Calculated properties

Calculations on orthorhombic CaHfO3 (Pnma) with DFT-r2SCAN yield an incompressibility of 170 GPa.
Calculations on InVCl3 (P63cm) with r2SCAN+rVV10 yield an incompressibility of 26 GPa.
Calculations on Ca3Ni8In4 (P63mc) with r2SCAN+rVV10 yield an incompressibility of 95 GPa.
Calculations on Co8GaO4(PO4)3F4 (P1) with r2SCAN+U yield an incompressibility of 130 GPa.
With r2SCAN+rVV10, we obtain for ordered MgSe0.5S0.5 (R3m) an incompressibility of 55 GPa.
With DFT-r2SCAN, we obtain for HfZr2Sb (I-4) an incompressibility of 116 GPa.
With DFT-r2SCAN, we obtain for Gd2PdAl3 (P63/mmc) an incompressibility of 91 GPa.
With DFT-r2SCAN, we obtain for GaZr3Te3 (P21/m) an incompressibility of 58 GPa.
With r2SCAN+U, we obtain for RbBa2Cr2F11 (I4/mmm) an incompressibility of 42 GPa.
With r2SCAN+rVV10, we obtain for TaVReS6 (P1) an incompressibility of 57 GPa.
With DFT-r2SCAN, we obtain for AgCu2TaSe4 (P-42m) an incompressibility of 31 GPa.
With DFT-PBEsol, we obtain for ScHf5N4 (C2/m) an incompressibility of 200 GPa.
With DFT-PBEsol, we obtain for Ca8Ge7AsO24 (P-1) an incompressibility of 181 GPa.
With r2SCAN+rVV10, we obtain for Rb2Sn2Te3 (C2/c) an incompressibility of 18 GPa.
Calculations on LiCo4O8 (R-3m) with DFT-r2SCAN yield an incompressibility of 76 GPa.
With DFT-r2SCAN, we obtain for Sc6Rh7Ga16 (Fm-3m) an incompressibility of 130 GPa.
Calculations on Ca3Co2Ge3O12 (Ia-3d) with r2SCAN+U yield an incompressibility of 140 GPa.
Calculations on Cu2ZnGeTe3S (Cm) with DFT-r2SCAN yield an incompressibility of 59 GPa.
Calculations on Mg9In (P-6m2) with DFT-r2SCAN yield an incompressibility of 41 GPa.
Calculations on Rb6SeI4 (R-3c) with DFT-r2SCAN yield an incompressibility of 8 GPa.
With r2SCAN+rVV10, we obtain for La2SiO5 (P21/c) an incompressibility of 109 GPa.
With DFT-r2SCAN, we obtain for AlGe (P-1) an incompressibility of 63 GPa.
Calculations on AgIn3Sb2Te2 (Cmm2) with r2SCAN+rVV10 yield an incompressibility of 42 GPa.
With r2SCAN+rVV10, we obtain for Sc3Te4 (R3m) an incompressibility of 34 GPa.
Calculations on Sc6GaS4 (Cmcm) with r2SCAN+rVV10 yield an incompressibility of 98 GPa.
Calculations on La3GaO6 (Cmc21) with r2SCAN+rVV10 yield an incompressibility of 129 GPa.
With DFT-r2SCAN, we obtain for CuNbO3F (P-1) an incompressibility of 94 GPa.
Calculations on MAX-phase Nb2GeC with DFT-r2SCAN yield an incompressibility of 206 GPa.
Calculations on cubic Laves phase NpNi2 with DFT-r2SCAN yield an incompressibility of 131 GPa.
With DFT-r2SCAN, we obtain for MgIrO4 (P21/c) an incompressibility of 167 GPa.
With DFT-r2SCAN, we obtain for ordered Ga0.875Al0.125Sb (F-43m) an incompressibility of 54 GPa.
With r2SCAN+rVV10, we obtain for LiZnAsO4 (I-4) an incompressibility of 63 GPa.